Crystal, Symmetry, Case, experiment, Method, Remark, E_f [eV per atom]
TiZrPb2O6, "R3m, rhombohedral", -, -, MACE-MPA-0 (machine-learned potential), -, -2.5
W2InLiO6, "Fm-3m, cubic", -, -, DFT-PBEsol, -, -1.9
monoclinic TiNi, -, -, TiNi (phase not stated): formation enthalpy -0.3448 eV/atom (298 K), DFT-PBEsol, -, -0.4
TiSc2SiO7, "Cm, monoclinic", -, -, DFT-PBE, -, -3.2
TaScO4, "P21, monoclinic", -, -, DFT-PBEsol, -, -3.3
TiHf3Se8, "C2/m, monoclinic", "isolated sheet, 1-layer-thick film", -, DFT (LDA), doubtful: it includes the strain energy of another functional's geometry, -1.2
antifluorite Mg2Ge, "Fm-3m, cubic", -, "formation enthalpy -115.2 kJ/mol (cubic, 298 K)", PW91, doubtful: it includes the strain energy of another functional's geometry, -0.3
Bi3V6Sb, "R3m, rhombohedral", -, -, DFT-PBEsol, -, 0.0